Simulation summary

low-density amorphous InGaZnO₄ (5.53 g/cm³), O atom (bonded to 2 In, 1 Ga and 1 Zn; 3.26 Å from the defect) at interstitial H (charge -1; as a hydroxyl; nearest metals Ga at 2.4 Å, In at 2.8 Å, In at 2.8 Å, Ga at 2.9 Å and Zn at 2.9 Å) / HSE06 on r²SCAN geometries (remark: such values missed their lab check; a learned potential made the glass; it may ionize in a larger cell; metals trap two of the electrons, and in HSE06 such forms are almost never as stable as charge +1; includes a lasting rearrangement of the glass) / quadrupole coupling C_Q of ¹⁷O -2.11 MHz
bare Cu(111), intact adsorbed thiophene, coverage 1.14 per nm² / r²SCAN on r²SCAN+rVV10 geometries / work function with the adsorbate 3.84 eV
reaction MoF* → Mo* + F* on Mo(110) precovered with 10.7 F per nm², 1.12 nm² surface supercell / r²SCAN+rVV10//rev-vdW-DF2 (remark: the same calculation in rev-vdW-DF2 missed its lab check on clean surfaces' barriers; the layer has a lower arrangement that the search missed; the saddle has no imaginary mode on a rigid slab; the layer rearranges into a higher form than its reference, and a lower one may exist) / energy of the transition state less that on the clean surface, both relative to the gas 0.44 eV
Rh/Rh via interface, fcc (111) on both sides, with 3.6 F atoms/nm² at the interface, layers listed bottom to top, parallel close-packed rows, the two electrodes aligned / RPBE (remark: the same calculation in r2SCAN missed its lab check; an idealized interface) / work of separation (at the weakest cut) 2.10 J/m²
bond scission in adsorbed SiIOC(CH₃)(CHC(CH₃)(O)) yielding the adsorbates SiOC(CH₃)(CHC(CH₃)(O)) and I on the Si-terminated (011) facet of IrSi (cell edges b < a < c) / rev-vdW-DF2 (remark: this method missed its lab check) / activation barrier from the adsorbed reactant 0.73 eV
pristine RuAl(110), C atom (bonded to 3 H and C; one of 3 alike) of intact adsorbed AlEt3, at a coverage of 1.00/nm² / RPBE ΔSCF on r²SCAN+rVV10 geometries (remark: its lab check passed, but had no case like this) / core-level C 1s binding energy (from the Fermi level, calibrated to one measured line) 284.13 eV
beta-Si₃N₄ (0001) surface, 6.0 NH₂/nm² + 6.0 NH/nm², reaction N-H* + SiH3(NSi2H6) → N-SiH2(NSi2H6)* + H2 (first ligand exchange), surface cell area 1.50 nm² / r²SCAN+rVV10 (remark: not checked against measurements) / adsorption energy before reaction (negative if bound) -0.48 eV / reaction energy (from the separated reactants to the separated products) -0.78 eV / reaction energy (from the separated reactants to the separated products, at the best site found) -0.97 eV / reaction energy (from the separated reactants to the adsorbed products, before desorption) -0.69 eV
wurtzite GaN (P63mc), interstitial Ti, charge +2, spin 1, about C3v symmetry, nucleus: Ga with 4 N at 1.94 to 1.97 Å, 4.08 Å from the atom with the most spin, mean of 3 alike / PBEsol on HSE06 geometries (remark: the isotropic part lacks core polarization) / isotropic ⁶⁹Ga hyperfine coupling a -5.08 MHz / axial ⁶⁹Ga hyperfine coupling b (A∥ = a + 2b) -0.46 MHz
Si(111) with one F bonded to every outermost Si atom, etch step (*Si)3Si• + HBr(g) → (*Si)3SiBr + H(g) (the dangling bond taking Br from HBr), surface unit cell of 1.15 nm² / r²SCAN+rVV10 (remark: not checked against measurements) / adsorption energy before reaction (negative if bound) -0.27 eV / reaction energy (from the separated reactants to the separated products) 0.29 eV / reaction energy (from the separated reactants to the adsorbed products, before desorption) 0.26 eV / desorption energy of the gaseous product 0.03 eV
symmetric [12̄10] tilt GB on the (101̄4) plane in hcp Hf / GGA-PBEsol (remark: the same calculation in r2SCAN missed its lab check; may depend on the cell's size) / grain boundary energy 0.808 J/m²
bond-breaking step that turns adsorbed SiH₂CH₃ into adsorbed SiHCH₃ plus hydrogen adatom on Co/Si-terminated CoSi(100) / optB88-vdW//rev-vdW-DF2 (remark: the same calculation in rev-vdW-DF2 missed its lab check) / activation barrier from the adsorbed reactant 0.18 eV
planar-constrained hexagonal h-AlN with 16.7% of the cations replaced by In, pinned to the wurtzite polymorph's (0001) surface mesh, biaxial in-plane strain of -1%, cation disorder from a single Al₄₀In₈N₄₈ SQS / r²SCAN+rVV10 / volume per cation site 20.34 Å³ / c/a ratio 1.517 / mean in-plane stress (positive if tensile) -35.4 GPa